{"compound": "triclinic Ta3VP6O24", "space_group": "P1", "method": "r2SCAN+U", "electron density of states mass [m_e]": 11, "effective density of conduction states at 300 K [per cm³]": 8.9e+20, "distance to the next conduction band of its spin [eV]": 0.48, "distance to the conduction bottom of the other spin [eV]": 0.53, "hole density of states mass [m_e]": 17, "effective density of valence states at 300 K [per cm³]": 1.8e+21}
{"compound": "orthorhombic NbK3Se4", "space_group": "Pnma", "method": "r2SCAN+rVV10", "bulk over shear modulus": 2.23, "longitudinal sound speed [km/s]": 2.97, "transverse sound speed [km/s]": 1.58, "mean sound speed [km/s]": 1.76, "Debye temperature [K]": 165, "minimum lattice thermal conductivity [W/(m K)]": 0.34}
{"compound": "HfVGa", "space_group": "I4/mmm", "method": "DFT-r2SCAN", "net magnetic moment [μB per atom]": 0.00}
{"compound": "tetragonal ZnCuF4", "space_group": "I-4", "method": "DFT-r2SCAN", "calculated band gap [eV]": 2.44}
{"compound": "monoclinic Y2Tl3SbS6", "space_group": "C2/m", "method": "r2SCAN+rVV10", "gap slope with pressure [meV/GPa]": -44.0, "calculated gap slope with log volume [eV]": 2.28, "calculated least direct gap slope with log volume [eV]": 1.25, "hydrostatic bulk modulus [GPa]": 51.9}
{"compound": "orthorhombic La3Si5", "space_group": "Cmcm", "method": "DFT-r2SCAN", "interband ε2 (3 eV)": 16, "interband ε2 (5 eV)": 10}
{"compound": "hexagonal Laves phase V2Zr", "method": "DFT-r2SCAN", "states at the Fermi level per eV per atom of its element (Zr 4d)": 1.00, "states at the Fermi level per eV per atom of its element (V 3d)": 0.90}
{"compound": "monoclinic Mn3LiCl8", "space_group": "C2/m", "method": "r2SCAN+U+rVV10", "formation energy [eV per atom]": -1.57}
{"compound": "tetragonal La4CaSe5", "space_group": "I4/m", "method": "r2SCAN+rVV10", "resistivity times mean free path along worst axis [×10⁻¹⁶ Ω m²]": 21.6}
{"compound": "Cs3RbK2H6", "space_group": "C2/m", "method": "r2SCAN+rVV10", "distance to the next valence band [eV]": 0.06}
{"compound": "trigonal NiMoP8", "space_group": "P-31c", "method": "DFT-r2SCAN", "colour CIELAB (L*)": 76, "colour CIELAB (a*)": 1, "colour CIELAB (b*)": 1, "colour CIELAB (C*)": 2}
{"compound": "Na3Tl3SnO8", "space_group": "R-3m", "method": "DFT-r2SCAN", "nearest neighbours (Sn–O) [Å]": 2.09, "nearest neighbours (Tl–O) [Å]": 2.27, "nearest neighbours (Na–O) [Å]": 2.45}
{"compound": "hexagonal ZrBr3", "space_group": "P6_3/mcm", "method": "r2SCAN+rVV10", "calculated band gap [eV]": 0.15}
{"compound": "C12H9Br2O4P", "space_group": "Pc", "method": "r2SCAN+rVV10", "field gradient Vzz (P) [×10²¹ V/m²]": -5.17, "field gradient's asymmetry (P)": 0.45}
{"compound": "Ba2MgTaO6", "space_group": "Fm-3m", "method": "DFT-HSE06", "calculated gap of one spin [eV]": 6.17}
{"compound": "tetragonal Bi2YbO4Br", "space_group": "P4/mmm", "method": "DFT-r2SCAN", "shear modulus [GPa]": 43.0, "Young's modulus [GPa]": 109, "Poisson ratio": 0.26, "density [g/cm³]": 8.89, "hydrostatic bulk modulus [GPa]": 67.8, "universal anisotropy index": 1.5}